Simulation summary

## tetragonal AgZn$_{2}$AlSe$_{4}$ in I-42m, no. 121, (1 0 0) slab, 5.8 Å film
HSE06 results
mean distance to the nearest neighbour: 2.360 Å
distance between the film's outermost nuclei: 5.904 Å
shortest distance between two atoms: 2.301 Å

## tetragonal CsPb$_{2}$F$_{5}$ in I4/mmm, no. 139, (1 0 0) slab, 4.7 Å film
HSE06 results
mean distance to the nearest neighbour: 2.353 Å
distance between the film's outermost nuclei: 3.296 Å
shortest distance between two atoms: 2.139 Å

## TlNO2 in P3121, (10-10) surface, 11.1 Å film
HSE06 results
mean distance to the nearest neighbour: 1.646 Å
distance between the film's outermost nuclei: 10.86 Å
shortest distance between two atoms: 1.228 Å

## tetragonal PdCuGa in I4mm, no. 107, (1 0 0) slab, 7.7 Å film
r2SCAN results
mean distance to the nearest neighbour: 2.511 Å
distance between the film's outermost nuclei: 6.183 Å
shortest distance between two atoms: 2.426 Å